Simulation summary

Crystal & Space group & Case & Method & Remark & Result \\
\hline
Ca-Mg-Ni compound CaMg2Ni9 & #166 & (02-21) surface & the study of a molecule's splitting in DFT (r2SCAN, on a path from the gas that only a learned potential relaxed) & on (02−21) & r2SCAN H2(g) dissociative chemisorption barrier 0 eV \\
Mg2CdTeSe2 & Cmc21 & - & DFT-HSE06 & - & calculated band-gap energy 2.78 eV \\
KScO2 & R-3m & - & DFT-HSE06 & - & total magnetic moment per atom 0.00 μB per atom \\
Mn2FeAl3 & P4/mmm & (102) surface & DFT-r2SCAN & - & E_vac − E_F 4.41 eV \\
Li-Zr-Pd compound LiZrPd6 & #225 & - & DFT-r2SCAN & - & formation energy -0.52 eV/atom \\
GeNb2O6 & #15 & - & DFT-r2SCAN & - & total magnetic moment per atom 0.00 μB per atom \\
Ti-Mo-Pb compound Ti2MoPb & #123 & - & DFT (LDA) & - & formation energy -0.16 eV/atom \\
lead zirconium tantalum oxide Pb15Zr16TaO48 & #1 & - & DFT-r2SCAN & - & ρ 7.86 g/cm3; energy relative to competing phases 127 meV/atom; cohesive energy 6.15 eV/atom; density of states at the Fermi energy 0.00 per eV per atom \\